With RPBE, we obtain for OH adsorbed on the bare (110) facet of Mo (coverage 0.89 per nm², intact) a shortest O(adsorbate)-Mo(surface) bond length of 2.16 Å.